reaction intermediate of Co(CH2CHCH2)(CO)3 + TiCl4 → CoCl(CO)3 + Ti(CH2CHCH2)Cl3 (ligand exchange, gas phase), in the singlet state, with the new bonds and those yet to be cleaved
functional: ωB97X-V
Ti-C distance (bond that the reaction forms): 2.60 Å
Ti-C Mayer bond order (bond that the reaction forms): 0.56

gas-phase protolysis Ti(CH3)2Cp2 + HCl → Ti(CH3)2CpCl + CpH
functional: ωB97X-D3(BJ)
Ti-C distance (reacting bond in the first reactant): 2.36 Å
Ti-C Mayer bond order (reacting bond in the first reactant): 1.91
Hirshfeld charge on the Ti in the first reactant: 0.34 e
H-Cl distance (reacting bond in the second reactant): 1.28 Å
H-Cl Mayer bond order (reacting bond in the second reactant): 0.99